Simulation summary

crystal, case, theory, remark, in-plane lattice-mismatch strain via basal parameter a (negative if compressive) [%], in-plane epitaxial strain applied through c (positive for tension) [%]
"Y-substituted rutile TiO2 (8-f.u. supercell, 2 Y_Ti, 1 oxygen vacancy)", "most stable configuration found, (101)-oriented film pseudomorphic on SnO2, P1 symmetry", DFT (PBEsol), not checked against measurements; the film keeps a shear from its dopants' order, 0.45, 2.93